Simulation summary

Task: estimate the ωB97M-V/SMD//B3LYP-D4 result for the aqueous cleavage of the Si-O bond of Si-OH at a corner of the cage Si4O6, whose other corners bear H (a cluster model of SiO2) by HF2⁻ (with 3 extra explicit water molecules and 1 M etchant, via an associative route) (remark: this method missed its lab check).
Answer: relative free energy of the product complex (PC) at 25 °C, with the sum of the isolated reactants set to zero -10.8 kJ/mol

Q: What does ωB97M-V/C-PCM//B3LYP-D4 give for the aqueous cleavage of the Ti-N bond of Ti(OH)3-NHTi(OH)3 (a cluster model of the oxidised surface of a nitride of Ti) by oxalic acid (3 further explicit waters, etchant at 1 mol/L, a path on which the metal first binds the new group) (remark: this method missed its lab check; includes the metal's uptake of water; the metal may hold too few waters; forms with a further bridge, which can be much lower, were left out)?
A: The relative free energy of the product complex (PC) at 25 °C, with the sum of the isolated reactants set to zero is -178.2 kJ/mol.

Q: What does DLPNO-CCSD(T)/CBS//B3LYP-D4 plus ωB97M-V/SMD solvation give for the Si-O bond-breaking step in wet etching of SiO$_2$ (modeled by the Si(OSiH$_3$)F$_2$-OSiH$_3$ cluster) by liquid water (A-type (associative) path, +1 explicit H2O, neat water) (remark: this method missed its lab check)?
A: The relative free energy of the product complex (PC) at 25 °C, with the sum of the isolated reactants set to zero is 32.5 kJ/mol.